Q: What does DFT (r2SCAN) give for Mn13Pd7Ga (space group #107)?
A: The enthalpy of formation is -0.4 eV per atom.

Q: What does DFT (r2SCAN) give for MgThN2 (space group #62)?
A: The enthalpy of formation is -1.5 eV per atom.

Q: What does DFT (r2SCAN) give for VCrGe2 (space group #12)?
A: The enthalpy of formation is -0.1 eV per atom.

Task: estimate the r2SCAN+rVV10 result for Cu2IrO4 (space group #10).
Answer: enthalpy of formation -0.8 eV per atom

Q: What does r2SCAN+rVV10 give for LaBi3O6 (space group #4)?
A: The enthalpy of formation is -1.9 eV per atom.

Q: What does DFT (r2SCAN) give for Ni2Pd5Se4 (space group #18)?
A: The enthalpy of formation is -0.2 eV per atom.

Task: estimate the HSEsol result for RbAuCl3 (space group #139).
Answer: enthalpy of formation -1.1 eV per atom

Q: What does r2SCAN+U give for CuSiO3 (space group #57)?
A: The enthalpy of formation is -2.2 eV per atom.

Q: What does r2SCAN+rVV10 give for Au2Sc2SnS4 (space group #8)?
A: The enthalpy of formation is -1.3 eV per atom.

Q: What does hybrid DFT (HSE06) give for Ba3(AsO4)2 (space group #166)?
A: The enthalpy of formation is -2.4 eV per atom.
Experimentally, it has a formation enthalpy of -3421 kJ/mol (298 K).

Q: What does r2SCAN+rVV10 give for Pt3GeSe5 (space group #62)?
A: The enthalpy of formation is -0.5 eV per atom.

Task: estimate the r2SCAN+rVV10 result for NaAlBi2 (space group P-421m) (no spin).
Answer: enthalpy of formation -0.1 eV per atom